| Crystal | Space group | Case | Theory | Relative energy ΔE_PBEsol referenced to the lower-energy structure reported for the trial [meV/atom] |
|---|---|---|---|---|
| aluminum phosphate | Fddd | compare: structure | PBEsol against the same structure | 7 |
| RbBiO3 (rubidium bismuth oxide) | P3 | compare: structure | PBEsol against the same structure | 26 |
| tungsten ditelluride | R-3m | compare: structure | PBEsol against the same structure | 25 |
| hafnium oxide | P-62m | compare: structure | PBEsol against the same structure | 120 |
| KCdAs (potassium cadmium arsenide) | P63/mmc | compare: structure | PBEsol against the same structure | 33 |
| Cs2Si2S5 | I-42m | compare: structure | PBEsol against the same structure | 27 |
| sodium niobate | Pm-3m | compare: structure | PBEsol against the same structure | 24 |